(RPA+rSE)@PBEsol//r2SCAN+rVV10 predicts that the reaction O(surface) + 2 HF(g) → 2 F(surface) + H2O(g) on initially bare rutile SnO2(110), after replacing 1.6 O per nm² by 2 F each (1.29 nm² cell) (remark: not checked against measurements; sensitive to the slab's thickness) has a mean ΔE_rxn from zero up to this coverage of -1.98 eV.